Relaxed structures from a DFT study of Ga on Si's site near the interface of Si3N4 on the polar faces of GaN

They can include metastable forms and reference structures, such as a clean host or a free molecule. Learned potentials proposed many of the starting structures, and made any amorphous part.

A periodic cell (Ga151H42N292Si99, net moment 1 μB), relaxed in HSE06:
584
Lattice="11.0371 11.4701 0 -11.9201 11.4701 0 -0.2932 -0.2245 23.9293" pbc="T T T"
H -4.232 10.303 0.026
H 7.202 10.348 0.042
N -1.764 12.705 0.443
N 9.721 12.702 0.47
N -0.435 18.105 0.527
N 0.02 6.615 0.562
N -2.304 4.404 0.697
N -2.762 15.879 0.667
N -5.797 16.464 0.748
N 2.166 8.865 0.844
N -0.938 9.638 0.791
N -7.175 11.076 0.79
N 4.316 11.132 0.834
N -4.935 13.436 0.818
N 6.551 13.449 0.833
N 0.301 15.049 0.835
N 5.687 16.467 0.774
N 1.718 20.33 0.842
N -1.388 21.11 0.796
N 0.754 3.556 0.857
N 3.048 5.775 0.884
N -3.175 7.363 0.937
N -6.218 8.08 0.909
N 5.256 8.095 0.893
N -10.236 11.899 0.874
N 1.245 11.915 0.862
N -8.09 14.173 0.855
N 3.383 14.218 0.855
N 2.603 17.258 0.885
N -3.625 18.836 0.93
N -4.062 10.404 1.014
N 7.41 10.417 1.026
Ga -3.19 13.972 1.248
Ga -2.248 10.974 1.318
Ga 9.227 10.975 1.33
Ga 8.298 13.975 1.269
Ga 0.402 1.674 1.384
Ga -0.534 4.87 1.43
Ga 4.745 6.272 1.409
Ga 1.777 7.033 1.369
Ga -1.346 7.843 1.358
Ga 0.841 10.193 1.397
Ga -0.046 13.159 1.359
Ga -6.235 14.65 1.404
Ga 5.245 14.66 1.417
Ga -0.995 16.352 1.407
Ga 4.301 17.738 1.427
Ga 1.32 18.504 1.361
Ga -1.798 19.316 1.353
Ga 0.393 21.651 1.404
Ga 2.577 4.081 1.472
Ga -3.635 5.569 1.467
Ga -7.568 9.331 1.508
Ga 3.914 9.358 1.497
Ga -5.392 11.741 1.454
Ga 6.097 11.763 1.493
Ga -8.545 12.361 1.47
Ga 2.925 12.405 1.473
Ga 2.12 15.572 1.479
Ga -4.086 17.041 1.451
Ga -4.483 8.618 1.568
Ga 6.993 8.625 1.56
N -2.681 2.509 3.284
N -0.514 4.833 3.348
N -1.374 7.85 3.319
N -2.26 10.941 3.299
N 9.218 10.939 3.308
N -0.092 13.218 3.338
N -3.126 13.978 3.268
N -0.964 16.307 3.331
N -1.819 19.319 3.314
N 0.354 1.74 3.355
N 2.568 4.002 3.413
N -3.605 5.554 3.387
N 4.814 6.322 3.381
N 1.69 7.094 3.354
N -7.573 9.363 3.424
N 3.909 9.373 3.416
N 0.814 10.13 3.368
N -5.388 11.666 3.407
N 6.094 11.676 3.433
N -8.444 12.415 3.417
N 3.029 12.431 3.419
N -6.269 14.735 3.366
N 5.209 14.739 3.379
N 2.118 15.48 3.418
N -4.05 17.023 3.372
N 4.368 17.791 3.394
N 1.24 18.563 3.352
N 0.37 21.592 3.375
N -4.478 8.616 3.471
N 7 8.618 3.465
Ga 0.802 3.51 4.004
Ga -2.269 4.272 3.99
Ga 3.023 5.809 3.977
Ga -0.053 6.604 4.019
Ga -3.128 7.339 4.023
Ga 2.121 8.866 4.021
Ga -0.949 9.651 3.979
Ga -4.022 10.43 4.012
Ga 7.457 10.429 4.017
Ga -10.238 11.919 3.995
Ga 1.236 11.929 3.99
Ga -1.832 12.71 3.992
Ga 9.648 12.708 4.002
Ga -4.91 13.469 3.954
Ga 6.57 13.479 3.972
Ga -8.019 14.205 4.029
Ga 3.455 14.216 4.037
Ga 0.351 14.985 3.999
Ga -2.716 15.74 3.979
Ga -5.82 16.503 4.016
Ga 5.658 16.507 4.027
Ga 2.575 17.284 3.986
Ga -0.501 18.072 4.017
Ga -3.573 18.806 4.014
Ga 1.676 20.33 4.029
Ga -1.393 21.117 3.983
Ga -6.25 8.085 4.066
Ga 5.227 8.088 4.056
Ga -7.133 11.156 4.064
Ga 4.34 11.166 4.063
N -2.264 4.277 5.939
N 3.024 5.804 5.942
N -0.949 9.649 5.937
N -4.91 13.457 5.929
N 6.567 13.463 5.94
N -2.705 15.743 5.931
N -1.391 21.115 5.941
N -1.385 1.223 5.963
N 0.81 3.51 5.956
N -5.363 5.036 5.968
N -0.065 6.583 5.964
N -3.134 7.346 5.962
N -6.25 8.096 5.999
N 5.23 8.095 5.989
N -9.347 8.873 5.975
N 2.132 8.875 5.969
N -4.021 10.415 5.963
N 7.457 10.414 5.965
N -7.132 11.157 6.005
N 4.344 11.162 6.004
N -10.23 11.925 5.966
N 1.246 11.929 5.962
N -1.826 12.693 5.957
N -8.015 14.211 5.978
N 3.461 14.218 5.984
N 0.366 14.981 5.955
N -5.802 16.501 5.957
N 2.58 17.277 5.951
N -0.507 18.05 5.963
N -3.574 18.811 5.955
Ga 0.383 1.73 6.622
Ga -2.713 2.495 6.589
Ga 2.58 4.022 6.595
Ga -0.498 4.788 6.588
Ga -3.593 5.556 6.568
Ga -6.695 6.301 6.603
Ga 4.787 6.297 6.591
Ga 1.715 7.084 6.587
Ga -1.374 7.88 6.6
Ga -4.473 8.626 6.582
Ga 7.009 8.623 6.573
Ga -7.583 9.37 6.617
Ga 3.898 9.371 6.606
Ga -10.668 10.148 6.622
Ga 0.811 10.152 6.617
Ga -2.26 10.911 6.614
Ga 9.219 10.91 6.613
Ga -5.357 11.679 6.601
Ga 6.122 11.681 6.598
Ga -8.47 12.434 6.622
Ga 3.005 12.438 6.621
Ga -0.061 13.202 6.624
Ga -3.156 13.962 6.585
Ga -6.243 14.713 6.589
Ga 5.232 14.718 6.596
Ga 2.133 15.496 6.601
Ga -0.942 16.257 6.592
Ga -4.034 17.021 6.562
Ga 1.27 18.554 6.597
Ga -1.816 19.345 6.602
N -2.715 2.498 8.539
N -0.485 4.787 8.537
N -3.596 5.567 8.504
N -6.688 6.289 8.55
N 4.796 6.281 8.535
N 1.721 7.082 8.528
N -1.367 7.904 8.548
N -4.479 8.628 8.525
N 7.01 8.623 8.513
N 3.901 9.354 8.543
N -3.154 13.963 8.539
N -6.246 14.704 8.541
N 5.229 14.709 8.546
N -0.924 16.256 8.544
N -4.033 17.03 8.498
N 1.28 18.556 8.538
N 0.394 1.725 8.592
N 2.581 4.013 8.552
N -7.583 9.356 8.556
N -10.658 10.144 8.59
N 0.822 10.144 8.587
N -2.258 10.905 8.575
N 9.221 10.906 8.571
N -5.366 11.663 8.564
N 6.116 11.665 8.558
N -8.468 12.432 8.576
N 3.009 12.436 8.575
N -0.046 13.193 8.597
N 2.139 15.488 8.559
N -1.804 19.369 8.551
Ga -2.27 4.302 9.127
Ga -0.055 6.597 9.125
Ga -3.14 7.356 9.123
Ga -6.241 8.082 9.143
Ga 5.248 8.076 9.119
Ga -2.709 15.766 9.131
Ga -0.489 18.065 9.139
Ga -3.577 18.817 9.119
Ga -1.387 1.227 9.188
Ga 0.835 3.512 9.232
Ga -5.347 5.019 9.158
Ga 3.022 5.793 9.184
Ga -9.341 8.857 9.223
Ga 2.142 8.854 9.206
Ga -4.03 10.397 9.194
Ga 7.451 10.394 9.184
Ga -7.153 11.14 9.18
Ga 4.328 11.141 9.164
Ga -1.826 12.693 9.195
Ga -4.92 13.447 9.188
Ga 6.557 13.451 9.184
Ga -8.017 14.216 9.21
Ga 3.46 14.219 9.214
Ga 0.397 14.979 9.241
Ga -5.783 16.483 9.153
Ga 2.576 17.268 9.201
Ga -0.924 9.675 9.286
Ga -10.209 11.908 9.275
Ga 1.273 11.905 9.281
Ga -1.368 21.145 9.282
N -2.277 4.341 11.049
N -0.067 6.625 11.041
N -3.129 7.378 11.037
N 5.273 8.034 11.046
N -3.559 18.832 11.033
N -1.409 1.242 11.124
N -5.331 4.985 11.108
N 3.018 5.79 11.127
N -6.226 8.045 11.08
N -7.189 11.089 11.117
N 4.296 11.09 11.098
N -1.842 12.701 11.136
N -2.709 15.8 11.056
N -5.764 16.447 11.106
N 2.572 17.268 11.146
N -0.488 18.092 11.058
N 0.827 3.523 11.227
N -9.327 8.829 11.18
N 2.166 8.817 11.16
N -4.041 10.394 11.165
N 7.441 10.388 11.153
N -10.198 11.89 11.249
N -4.915 13.429 11.158
N 6.561 13.434 11.15
N -8.015 14.221 11.165
N 3.464 14.223 11.168
N 0.398 14.986 11.238
N -0.906 9.732 11.321
N 1.293 11.88 11.261
N -1.358 21.206 11.314
Ga -2.694 2.564 11.689
Ga -0.517 4.863 11.651
Ga -3.602 5.624 11.714
Ga -6.675 6.25 11.706
Ga 4.812 6.253 11.686
Ga -1.381 7.89 11.735
Ga -4.474 8.585 11.707
Ga 7.017 8.575 11.695
Ga -7.543 9.279 11.748
Ga 3.962 9.273 11.705
Ga -5.437 11.628 11.723
Ga 6.048 11.627 11.7
Ga -3.13 14.022 11.699
Ga -0.946 16.326 11.655
Ga -4.033 17.082 11.723
Ga -1.814 19.356 11.726
Ga 0.359 1.703 11.834
Ga 1.671 7.031 11.769
Ga -0.072 13.166 11.847
Ga -6.245 14.681 11.761
Ga 5.233 14.688 11.767
Ga 1.243 18.518 11.817
Ga 2.602 4.042 11.901
Ga -2.335 10.989 11.865
Ga 9.14 11 11.854
Ga -8.43 12.427 11.863
Ga 3.064 12.424 11.855
Ga 2.173 15.516 11.92
Ga -10.544 10.103 12.006
Ga 0.961 10.083 12.01
H 0.224 1.481 13.377
H -8.225 12.572 13.441
H 3.318 12.58 13.437
H -0.195 12.957 13.392
N -2.502 2.956 13.537
N 5.692 11.502 13.536
N -2.929 14.393 13.549
N -0.684 5.198 13.586
N -3.394 5.775 13.631
N -6.46 6.099 13.602
N 5.019 6.092 13.581
N -1.481 7.81 13.632
N -4.492 8.278 13.598
N 7.018 8.252 13.579
N -5.801 11.503 13.561
N -1.095 16.646 13.594
N -3.807 17.218 13.644
N -1.9 19.262 13.618
N 1.393 7.081 13.685
N -7.417 8.679 13.743
N 4.127 8.68 13.659
N 0.971 18.597 13.74
N 2.926 4.238 13.784
N 2.514 15.744 13.798
N -2.874 11.443 13.942
N 8.618 11.488 13.914
N -6.344 14.598 13.888
N 5.146 14.613 13.866
H -0.024 4.526 14.006
N 1.65 9.74 13.961
N -9.908 9.817 13.963
H -0.43 15.979 14.009
Si -2.319 4.576 14.072
H -7.21 9.613 14.125
H 4.286 9.617 14.055
H -5.381 14.879 14.103
H 6.113 14.877 14.083
Si -2.734 16.013 14.083
Si -3.49 18.868 14.146
Si -3.075 7.414 14.156
Si -5.981 7.607 14.194
Si 5.532 7.596 14.197
Si -0.218 6.828 14.268
Si -7.391 16.101 14.308
Si -0.643 18.288 14.264
H 0.402 2.612 14.443
Si 2.478 8.225 14.363
Si 4.112 16.12 14.356
H -2.14 10.935 14.484
H 9.348 10.992 14.472
H 0.048 14.076 14.465
Si 1.944 19.81 14.481
Si -4.503 11.178 14.621
Si 6.998 11.211 14.589
Si -6.262 12.826 14.613
Si 5.199 12.831 14.568
Si -3.035 13.161 14.717
Si 8.426 13.199 14.703
N 0.517 3.36 15.128
N 0.143 14.82 15.159
Si 2.131 3.874 15.258
Si 0.974 10.471 15.289
Si -10.559 10.61 15.262
N -4.617 12.845 15.294
N 6.846 12.869 15.267
Si 1.748 15.37 15.27
N 1.15 12.163 15.547
N -10.363 12.285 15.531
N -2.285 4.317 15.736
N -0.754 10.57 15.667
N -2.686 15.736 15.745
N -1.225 22.135 15.68
N 2.933 14.202 15.845
N -3.399 19.349 15.839
N -1.379 1.824 15.927
N -5.786 7.647 15.905
N 3.105 7.593 15.878
N 5.786 7.687 15.911
N -3.016 7.857 15.865
N -4.895 10.176 15.922
N 6.68 10.225 15.913
N -7.241 11.98 15.912
N 4.277 11.976 15.895
N -1.761 13.244 15.908
N -8.598 14.276 15.932
N 4.589 4.944 16.017
N -0.406 6.79 16.025
N -0.827 18.235 16.013
N 4.25 16.307 16.088
Si -0.879 3.452 16.168
N -8.678 8.034 16.169
Si -1.27 14.875 16.173
Si -0.075 0.816 16.292
Si -0.489 12.187 16.271
Si 2.624 12.635 16.287
Si -8.868 12.683 16.31
H -2.454 5.098 16.353
N 1.835 5.198 16.364
Si -4.446 8.592 16.439
Si 7.112 8.636 16.419
H -2.845 16.515 16.369
N 1.5 16.713 16.398
Si 3.291 6.003 16.566
Si -1.685 7.583 16.917
Si -7.105 7.929 16.894
Si 4.458 8.011 16.902
N 1.298 9.759 16.856
N -10.184 10.025 16.898
Si -6.209 10.873 16.907
Si 5.362 10.924 16.875
Si -2.098 19.041 16.898
Si 4.084 14.821 16.981
Si -7.509 15.002 17.043
H 5.971 13.551 17.071
H -5.612 13.659 17.078
Si 0.44 5.738 17.186
Si 2.99 16.868 17.203
Si 0.043 17.2 17.152
Si -0.317 10.098 17.288
Si -0.797 21.671 17.299
N 4.362 9.616 17.42
N -7.238 9.583 17.505
N -0.443 4.196 17.618
Si -8.967 9.158 17.598
N -0.846 15.667 17.605
N -6.337 13.935 17.741
N 5.246 13.852 17.725
H -4.675 6.078 17.84
H -5.136 17.518 17.815
N 2.18 12.8 17.946
N -1.603 20.378 17.934
N -0.123 0.319 18.013
N 3.988 6.683 18.043
N -1.207 8.899 17.983
Ga 2.606 9.424 18.047
N -0.516 11.712 18.005
N -9.312 12.806 17.955
N -2.08 6.418 18.099
N 7.152 8.828 18.135
N -2.548 17.892 18.083
N 3.61 18.173 18.099
N -4.405 8.786 18.15
N -5.102 11.613 18.159
N 6.426 11.637 18.186
N 3.045 15.472 18.2
N 3.406 4.053 18.333
H -9.903 12.075 18.321
H 1.476 12.145 18.267
N 0.607 6.753 18.618
H -3.153 13.566 18.596
N 0.132 18.198 18.587
H 8.294 13.565 18.677
Si -3.558 5.994 18.796
Si -4.031 17.458 18.787
Si -4.12 10.382 18.876
Si 7.404 10.41 18.876
Si 2.218 14.202 18.942
Si -1.467 3.879 19.045
Si -9.268 14.147 19.002
Si -1.872 15.346 19.026
N -1.844 2.195 19.138
Si -6.068 12.743 19.129
N -2.253 13.655 19.059
Si 5.472 12.792 19.154
N -3.167 4.415 19.322
Si 3.929 5.4 19.286
N -9.379 8.828 19.329
N -3.594 15.88 19.309
Si -1.09 0.691 19.435
Si -0.911 6.509 19.388
Si -1.532 12.139 19.396
Si -1.387 17.971 19.374
N -2.503 10.682 19.497
N 9.007 10.686 19.491
Si -1.82 20.757 19.628
Si -4.973 8.132 19.712
Si 6.504 8.2 19.657
N 2.119 8.795 19.721
Si -1.368 9.298 19.692
Si 3.82 17.759 19.82
N -6.968 11.366 19.939
N 0.818 14.493 19.943
Si 1.136 18.721 19.926
N 1.254 2.949 19.992
Si 1.617 7.18 20.041
N 4.514 11.493 19.96
N -0.601 4.95 20.077
N -6.54 16.185 20.09
N -1.027 16.434 20.069
N 2.453 5.665 20.243
N -3.98 6.863 20.246
N 4.905 8.391 20.172
N -8.115 13.696 20.169
N 3.306 13.817 20.179
N 4.966 16.397 20.183
N -4.511 18.346 20.222
N -1.572 7.759 20.346
N -6.584 7.931 20.26
N -4.838 9.761 20.314
N 6.712 9.815 20.334
N 2.104 17.327 20.263
N -2.081 19.236 20.302
Si -4.398 4.068 20.444
N -5.483 13.834 20.394
N 5.916 13.978 20.378
Si -4.839 15.445 20.384
N -9.804 11.747 20.526
Si 1.039 4.573 20.616
Si -9.775 10.027 20.58
N 1.681 11.781 20.567
Si 0.65 16.12 20.602
N -0.482 21.326 20.594
Si -6.699 9.729 20.795
N -0.083 9.891 20.752
Si 1.677 10.062 20.825
Si -8.169 12.125 20.825
Si 3.302 12.254 20.849
Si -6.982 14.681 20.832
Si 4.419 14.871 20.779
Si 4.786 9.961 20.858
Si 1.12 1.552 21.091
N -0.946 12.428 21.129
Si 0.673 13.086 21.062
H -0.84 22.135 21.115
N -0.494 0.907 21.169
H -0.458 10.741 21.186
Si -2.79 7.361 21.481
H 0.177 8.166 21.55
Si -3.286 18.841 21.457
N 0.213 18.822 21.527
H -0.327 19.685 21.474
N 0.695 7.288 21.615
N -8.342 9.871 21.668
N 3.162 10.005 21.826
Si -4.221 10.083 21.917
Si 7.287 10.116 21.943
N -4.59 15.755 22.129
N -4.13 4.308 22.181
N -3.555 11.735 22.161
N 7.95 11.759 22.177
N 0.727 4.78 22.331
N -3.29 8.731 22.326
N 8.171 8.727 22.344
N 0.295 16.305 22.31
N -2.42 17.493 22.344
N -1.954 6.009 22.382
N -5.953 10.128 22.4
N 5.575 10.301 22.428
N 4.051 15.168 22.433
Si -1.666 1.25 22.53
N -1.375 3.012 22.547
H 5.433 6.082 22.496
H -4.366 12.289 22.451
H 7.145 12.284 22.533
N -7.861 12.37 22.494
N 3.655 12.493 22.509
Si -2.128 12.727 22.5
N 1.217 13.802 22.541
N -1.824 14.502 22.521
N -7.382 15.037 22.451
N 1.665 2.268 22.567
H -5.961 6.156 22.581
Si -0.651 17.705 22.63
Si -0.192 6.191 22.676
Si -2.986 15.859 22.815
Si -2.525 4.383 22.85
Si -6.151 16.181 22.926
Si -7.426 10.797 22.972
Si 4.086 10.929 23.032
Si -0.09 14.833 23.043
Si 5.342 16.221 22.954
Si 0.362 3.318 23.069
Si -8.508 13.837 23.068
Si 2.968 13.937 23.063
H -1.295 9.396 23.702
H -1.745 20.872 23.707
H -6.471 7.91 23.821
H 4.997 7.919 23.804
H 1.938 8.642 23.754
H 1.483 20.113 23.752
H -3.519 7.296 23.857
H -3.963 18.781 23.85
